First-principles data

Task: estimate the r2SCAN+rVV10 result for Mg$_{2}$ICl$_{3}$ (space group P$\bar{3}$m1, #164).
Answer: electron effective mass m* 0.37 mₑ

Q: What does r2SCAN+rVV10 give for C$_{14}$H$_{10}$N$_{4}$O$_{6}$Zn (space group P$\bar{1}$, #2)?
A: The electron effective mass m* is 2.00 mₑ.

Q: What does r2SCAN+rVV10 give for CsAuNpS$_{3}$ (space group Cmcm, #63)?
A: The electron effective mass m* is 4.10 mₑ.

Task: estimate the DFT-r2SCAN result for Ra3Rh2H12 (space group P-3m1).
Answer: electron effective mass m* 1.10 mₑ

Task: estimate the DFT-r2SCAN result for PbTaF$_{7}$ (space group P2$_{1}$/m, #11).
Answer: electron effective mass m* 5.30 mₑ

Task: estimate the DFT-r2SCAN result for La$_{3}$Sc$_{5}$O$_{12}$ (space group Ia$\bar{3}$d, #230).
Answer: electron effective mass m* 0.96 mₑ

Q: What does r2SCAN+U give for Mn(SO$_{4}$)Cl (space group C2/c, #15)?
A: The electron effective mass m* is 5.80 mₑ.

Q: What does r2SCAN+rVV10 give for Na$_{4}$PbSi$_{2}$Se$_{6}$ (space group C2, #5)?
A: The electron effective mass m* is 0.59 mₑ.